MgMo9Zn7Al18Ge (P1), (100) surface plane by the study of adsorption in HSE06 (starting from r2SCAN's structures) => adsorption energy of H by HSE06 -0.80 eV, adsorption energy of N by HSE06 -1.65 eV, adsorption energy of H less that of N by HSE06 0.85 eV
(SF6)(F2) (P-1) by r2SCAN+rVV10 => hole self-trapping energy 0.67 eV, depth of the self-trapped hole's level 1.50 eV, hole hopping barrier 0.11 eV
La5RhTe4 (P63/mmc) by r2SCAN+rVV10 => volume 32.3 Å³ per atom
TlPaO3 (Pm-3m), (100) surface plane by r2SCAN+rVV10 => ionization potential 5.64 eV